Q: What does DFT-r2SCAN give for the (001) facet of tetragonal Sr7Bi3O2 (space group I4/mmm)?
A: The non-dissociative H2O adsorption energy with the r2SCAN functional is -0.84 eV.

Task: estimate the DFT-r2SCAN result for the (112) surface of ZrTa2B4 (space group Immm).
Answer: non-dissociative H2O adsorption energy with the r2SCAN functional -1.11 eV

Task: estimate the DFT-r2SCAN result for the (0001) facet of hexagonal Mo2Ga2C (space group P63/mmc).
Answer: non-dissociative H2O adsorption energy with the r2SCAN functional -0.69 eV

Q: What does DFT-r2SCAN give for the (10-10) facet of hexagonal DyNi4In6 (space group P-6m2)?
A: The non-dissociative H2O adsorption energy with the r2SCAN functional is -0.97 eV.

Task: estimate the DFT-r2SCAN result for the (110) facet of tetragonal Fe13Co3 (space group P4/mmm).
Answer: non-dissociative H2O adsorption energy with the r2SCAN functional -0.51 eV

Q: What does DFT-r2SCAN give for the (110) facet of tetragonal Fe3Co4 (space group I4/mmm)?
A: The non-dissociative H2O adsorption energy with the r2SCAN functional is -0.56 eV.

Q: What does DFT-r2SCAN give for the (011) facet of monoclinic NiPtGe2 (space group P21/m)?
A: The non-dissociative H2O adsorption energy with the r2SCAN functional is -0.27 eV.

Q: What does DFT-r2SCAN give for the (20-1) facet of monoclinic Hf3TiN (space group C2/m)?
A: The non-dissociative H2O adsorption energy with the r2SCAN functional is -1.19 eV.